{"formula": "amorphous InGaZnO4", "case": "O atom (bonded to 1 In and 2 Ga; 2.70 Å from the defect) at an O vacancy holding two H (charge 0; as two H on metals; the missing O was bonded to 1 In, 1 Ga and 1 Zn; nearest metals Ga at 1.9 Å, Zn at 2.3 Å, In at 2.5 Å, Ga at 2.8 Å and Ga at 3.1 Å)", "xc": "DFT (r2SCAN)", "remark": "not checked against measurements; a learned potential made the glass; includes a lasting rearrangement of the glass; with the core hole its sign may differ", "initial-state ΔBE(O 1s) vs. the O mean in the defect-free film [eV]": 0.01, "defect-induced initial-state shift in the O 1s binding energy of the same atom [eV]": 0.21}